DFT results

crystal	symmetry	system	expt.	theory	remark	mean electron mass [electron masses]
triclinic C17H15NO4	P1, triclinic	-	-	r²SCAN+D3(BJ)	-	4.52
monoclinic Ir2Sn2SeS	Pc, monoclinic	(010)-plane biaxial strain: +1.2%	-	DFT-HSE06	-	2.32
trigonal W2Mo2SSe7	P3m1, trigonal	(0001)-plane biaxial strain: +1%	-	GLLB-SC	-	0.62
triclinic C6H8B2O4	P-1, triclinic	-	-	HSE06+D3(BJ)	-	1.56
monoclinic CaMg2S3	C2/m, monoclinic	-	-	HSE12	doubtful	0.41
triclinic C18H14O2S2	P-1, triclinic	at 4 GPa	-	HSE06+D3(BJ)	-	0.88
CBr3F3Ge	C2/m	at 1 GPa	-	r²SCAN+rVV10	-	1.52
triclinic C24H22N2O4	P-1, triclinic	-	-	GLLB-SC	-	2.31
triclinic C4H4GaI3N2	P-1, triclinic	-	-	rVV10	doubtful	5.11
monoclinic C6H4N2Se	P2_1/c, monoclinic	at 6 GPa	-	r²SCAN+D3(BJ)	doubtful: the result may have an error that comes from the set-up or the analysis	2.83
Mg2LaTaO6	R-3	+2% uniaxial strain along [11-20]	-	DFT-r2SCAN	-	1.13
C8H20AuF6N4P	C2/m	-	-	rVV10	doubtful	1.81
zinc-blende CdS	F-43m	+3% uniaxial strain along [110], other dimensions held	unstrained CdS (phase not stated): electron mass 0.21 m_e (weighted average over directions)	DFT-r2SCAN	-	0.15
Li3YAs2	P-3m1	on the lattice of Li3AcAs2	-	DFT-r2SCAN	-	0.42
tetragonal Ag2ZnSiO4	I-4, tetragonal	-	-	BEEF-vdW	-	0.31
Au2HgSiS3Se	Cm	-	-	DFT-PBEsol	doubtful: the gap is so narrow that the bands may be inverted	0.29
monoclinic Rb2Al2BiAsH2	Pm, monoclinic	-1.6% [010] uniaxial strain	-	DFT-PBEsol	-	0.12
C6H4BrNO3	P21/c	at 1 GPa	-	optB88-vdW	doubtful	2.22
tetragonal GaAl4As2Sb3	I-4m2, tetragonal	-	-	AK13	doubtful	0.28
Cu6SnMoS8	F-43m	-	-	DFT-r2SCAN	-	0.22
SnPbTi2O6	Amm2	-	-	mBJ	doubtful	1.21
chalcopyrite CuGaS2	-	-1% [110] uniaxial strain	unstrained CuGaS2 (I-42d): electron mass 0.13 m_e (phase-shift-difference)	PBEsol+D3	-	0.13
rutile NiF2	P4_2/mnm, tetragonal	-	-	DFT-PBEsol	not the ground state	1.93
orthorhombic Sr2ZrPbO6	Pmna, orthorhombic	-	-	DFT-r2SCAN	-	0.41